{"compound": "amorphous In-Ga-Zn oxide (In:Ga:Zn = 2:1:1)", "system": "O atom (bonded to 4 In; 2.75 Å from the defect) at interstitial H (charge +1; as a hydroxyl; nearest metals Zn at 2.6 Å, In at 2.7 Å, In at 3.0 Å, In at 3.0 Å and In at 3.0 Å)", "method": "LAK on r2SCAN geometries", "remark": "such values missed their lab check; a learned potential made the glass; includes a lasting rearrangement of the glass", "quadrupole coupling C_Q of ¹⁷O [MHz]": -2.65}
{"compound": "Pd", "space_group": "Fm-3m", "system": "Br–vacancy complex, equilibrated vacancies, P_Br2 = 1 bar, provided no compound phase forms", "method": "r2SCAN+rVV10 on rescaled r2SCAN geometries", "remark": "not checked against measurements; run without spin, though r2SCAN would give the crystal moments", "log10 of the solubility in Br atoms per host atom (100 °C)": -17.2, "log10 of the solubility in Br atoms per host atom (400 °C)": -11.0, "log10 of the solubility in Br atoms per host atom (800 °C)": -8.0}